Computed values

Q: What does PBE+D3(BJ) give for W₂Mo₂S₃Se₅ (space group P3m1) (ε_biax = +1.5% in the (0001) plane)?
A: The mean atomic volume is 19.2 Å^3/atom.